Simulation summary

| formula | symmetry | theory | remark | result |
|---|---|---|---|---|
| Tb16B4Br23 | #12 | r2SCAN+rVV10 | 4f levels left out | net moment without 4f moments 1 μB per formula unit; magnetisation without 4f moments 0.010 T; spin polarisation at Fermi level percent without 4f moments -81 |
| PrNi5 | #191 | r2SCAN | - | net moment without 4f moments 1.85 μB per formula unit; magnetisation without 4f moments 0.26 T; spin polarisation at Fermi level percent without 4f moments -52 |
| Tb6Co2Ga | Immm | r2SCAN | - | net moment without 4f moments 0.00 μB per formula unit |
| Ho2Cu2O5 | Pna21 | r2SCAN+U | - | net moment without 4f moments 0.00 μB per formula unit |
| NdFeSi2 | #63 | r2SCAN | - | net moment without 4f moments 0.00 μB per formula unit |
| Er3Pt | #62 | r2SCAN | - | net moment without 4f moments 0.42 μB per formula unit; magnetisation without 4f moments 0.047 T; spin polarisation at Fermi level percent without 4f moments 17 |
| Tm3CuO6 | P-1 | r2SCAN | - | net moment without 4f moments 0.00 μB per formula unit |
| Ba2TbWO6 | #12 | r2SCAN+U | - | net moment without 4f moments 0.00 μB per formula unit |
| TbCoGa | Pnma | r2SCAN | - | net moment without 4f moments 0.00 μB per formula unit |
| double perovskite Pr2MgIrO6 | - | r2SCAN | - | net moment without 4f moments 1 μB per formula unit; magnetisation without 4f moments 0.095 T |
| Dy2Ru2O7 | Fd-3m | r2SCAN | - | net moment without 4f moments 0.00 μB per formula unit |
| NdCrOSe2 | #12 | r2SCAN | - | net moment without 4f moments 0.00 μB per formula unit |
| Ba3Tm2OsO9 | #164 | r2SCAN | 4f levels left out | net moment without 4f moments 2 μB per formula unit; magnetisation without 4f moments 0.10 T; spin polarisation at Fermi level percent without 4f moments 100 |
| Er6Co2Ga | #71 | r2SCAN | - | net moment without 4f moments 0.30 μB per formula unit; magnetisation without 4f moments 0.017 T; spin polarisation at Fermi level percent without 4f moments -17 |
| Sm3Co3Ga | Cmcm | r2SCAN | - | net moment without 4f moments 0.00 μB per formula unit |
| TmFe4B | #191 | r2SCAN | - | net moment without 4f moments 8.37 μB per formula unit; magnetisation without 4f moments 1.27 T; spin polarisation at Fermi level percent without 4f moments -8 |
| pyrochlore Nd2Tc2O7 | - | r2SCAN | - | net moment without 4f moments 0.00 μB per formula unit |
| Tb3Al2 | P42/mnm | r2SCAN | - | net moment without 4f moments 0.00 μB per formula unit |
| TbMnSi | #62 | r2SCAN | - | net moment without 4f moments 0.00 μB per formula unit |
| Nd2Fe2Si2C | #12 | r2SCAN | - | net moment without 4f moments 0.00 μB per formula unit |
| Tm6FeSb2 | #189 | r2SCAN+rVV10 | - | net moment without 4f moments 0.67 μB per formula unit; magnetisation without 4f moments 0.034 T; spin polarisation at Fermi level percent without 4f moments 56 |
| Er2FeSi2 | #12 | r2SCAN | - | net moment without 4f moments 0.00 μB per formula unit |
| PrCo2As2 | I4/mmm | r2SCAN | - | net moment without 4f moments 1.91 μB per formula unit; magnetisation without 4f moments 0.27 T; spin polarisation at Fermi level percent without 4f moments 5 |
| SmCo12B6 | R-3m | r2SCAN | - | net moment without 4f moments 9.58 μB per formula unit; magnetisation without 4f moments 0.60 T; spin polarisation at Fermi level percent without 4f moments -28 |